Computed values

PdFeNi<sub>2</sub>O<sub>6</sub> [No. 146]; r2SCAN+U; elastic stiffness constant C<sub>11</sub> 306 GPa; elastic stiffness constant C<sub>12</sub> 162 GPa; elastic stiffness constant C<sub>13</sub> 143 GPa; elastic stiffness constant C<sub>33</sub> 273 GPa; elastic stiffness constant C<sub>44</sub> 66.7 GPa; elastic stiffness constant C<sub>14</sub> 7.7 GPa